Computed values

Task: estimate the an optimally tuned hybrid (PBE-based, with a spin-orbit correction) result for KCuTe [P63/mmc].
Answer: calculated smallest vertical gap minus fundamental gap at the optimally tuned hybrid level 0.00 eV

Q: What does an optimally tuned hybrid (PBE-based, with a spin-orbit correction) give for ZnIn2SiAs4 [I-4]?
A: The calculated smallest vertical gap minus fundamental gap at the optimally tuned hybrid level is 0.00 eV.

Task: estimate the an optimally tuned hybrid (PBE-based) result for MgSi2O5 [Pbcn].
Answer: calculated smallest vertical gap minus fundamental gap at the optimally tuned hybrid level 0.00 eV, short-range HFX fraction α$_{SR}$ (tuned) 38.0 % and quadratic spread of the Wannier function used to tune the functional 0.81 Å²

Task: estimate the an optimally tuned hybrid (PBE-based, with a spin-orbit correction) result for 1T-HfSe$_{2}$ [P$\bar{3}$m1, trigonal].
Answer: calculated smallest vertical gap minus fundamental gap at the optimally tuned hybrid level 1.04 eV